Simulation summary

[harmonic transition-state theory on rev-vdW-DF2] the reaction Ru(EtCp)(dmpd)* → Ru(cyclo[C(CHCH3)CHCHCHCH])(dmpd)* + H* on Ru(0001) precovered with 5.0 O per nm², 1.59 nm² cell, dmpd: 2,4-dimethylpentadienyl (remark: this method missed its lab check on clean surfaces' barriers; the barrier may be too high, as the path starts above the reactants' lowest state; may be too fast, as any rise to the separated fragments isn't counted): log10(kf/s⁻¹) at 200 °C = 6.3, log10(kf/s⁻¹) at 300 °C = 7.3, log10(kf/s⁻¹) at 400 °C = 8.1
[harmonic transition-state theory on r2SCAN+rVV10//rev-vdW-DF2] reaction Mo(CH2CHCH2)Cp(CO)2* + O* → Mo(CH2CCH2)Cp(CO)2* + OH* on Mo(111) (remark: the same calculation in rev-vdW-DF2 missed its lab check on barriers): 200 °C forward rate constant per site at unit coverages, log10(k/s⁻¹) = 1.2, 300 °C forward rate constant per site at unit coverages, log10(k/s⁻¹) = 3.3, 400 °C forward rate constant per site at unit coverages, log10(k/s⁻¹) = 4.8, lg(k_rev/s⁻¹) at 300 °C, site-normalised, unit coverages = -4.3